Calculated properties

When the point defect Ti_Ru in Ru (space group P6_3/mmc) is calculated with DFT (r2SCAN) (remark: not checked against measurements), the heat of solution of Ti from bulk titanium is -1.18 eV.
We ran ωB97M-V//PBE0-D3(BJ) on the gas-phase reaction Be(OtBu)2 → Be(OH)(OtBu) + Me2C=CH2 (remark: not checked against measurements) and found that its heat of reaction at 298 K (ΔH, negative if exothermic) is 59.2 kJ mol⁻¹, its reaction free energy at 298 K and 1 bar is 3 kJ mol⁻¹, its reaction free energy at 500 K and 1 bar is -38 kJ mol⁻¹ and its reaction free energy at 700 K and 1 bar is -79 kJ mol⁻¹.
We ran PBEsol on HSE06 geometries on Au on Si's site next to interstitial O in diamond cubic Si (space group Fd-3m) (charge 0, spin 1/2, about Cs symmetry, nucleus: Si with 4 Si at 2.35 to 2.36 Å, 2.36 Å from the atom with the most spin, mean of 2 alike) and found that its net unpaired spin inside the atomic Voronoi polyhedron is 0.039 electrons.
When a freestanding ZnO thin film with (11-20) orientation and 10 cation layers derived from the wurtzite structure (P63mc) (with 1 adsorbed HCl per face in a 29 Å² surface unit cell) is calculated with r²SCAN on r²SCAN+rVV10 geometries (remark: not checked against measurements), the surface energy (mean of both faces, relative to the crystal and free HCl at 0 K) is 0.15 J/m^2, the energy relative to bulk wurtzite (P63mc) and isolated HCl at 0 K is 26.7 meV per cation and the ΔE_ads per HCl vs. the bare slab (exothermic if negative) is -1.849 eV.